First-principles data

| formula | space group | system | functional | remark | result |
|---|---|---|---|---|---|
| Zr2AuGa | Pmmm | - | DFT-PBEsol | - | Poisson's ratio (Hill) 0.352; vL (polycrystal) 4.337 km s⁻¹; S-wave velocity of the polycrystalline material 2.071 km s⁻¹; θD from elastic constants 261.9 K |
| GaB4As3PSb | P1 | -1.6% uniaxial strain along [100] | DFT (r2SCAN) | - | energy difference ΔE with respect to the unstrained lattice 2.487 meV atom⁻¹; uniaxial stress (tension positive) -3.169 GPa |
| Ba4SiGeO8 | Pmn21 | - | r2SCAN+rVV10 | doubtful: the cell and its end members may not have kept one structure | mixing enthalpy with respect to Pnma Ba2SiO4 and Pnma Ba2GeO4 3.021 meV atom⁻¹ |
| Na6OTe2 | Fm-3m | - | SevenNet-l3i5 (machine-learned potential) | - | formation energy -1.00 eV/atom |
| In5N3As2 | C2 | - | hybrid DFT (HSE06) | - | formation energy 0.04 eV/atom |
| In3Al3N5As | P3m1 | - | DFT (r2SCAN) | - | ρ_calc 5.332 g/cm^3; mean NN distance 2.023 Å; a-axis lattice constant 3.233 Å; c lattice constant 19.63 Å; average distance from the N site to its 4 nearest neighbors 2.015 Å |
| scandium sulfide Sc4S | R-3m | - | optB88-vdW | - | volume 22.3 Å^3/atom |
| magnesium cadmium mercury telluride Mg3Cd2HgTe6 | P3m1 | - | DFT-PBEsol | - | formation energy -0.56 eV/atom |
| hafnium telluride HfTe2 | R-3m | - | SCAN+rVV10 | - | volume 31.0 Å^3/atom |
| intermetallic NbIrZn | P-6m2 | - | DFT-PBEsol | - | N(E) within ~0.2 eV of EF 0.658 states/eV per atom; ⟨vF⟩ 4.561 10⁵ m/s; Voigt–Reuss–Hill shear modulus 67.08 GPa; VRH-averaged elastic modulus E 183.3 GPa; elastic constant C11 388.9 GPa; elastic constant C12 216.2 GPa |
| Na3H2F | P-3m1 | - | DD-r2SCANH | - | theoretical band gap Eg 6.91 eV |
| TaIrGe | F-43m | on the lattice of TaIrSi | RS-DDH | - | theoretical minimum vertical band gap 2.020 eV |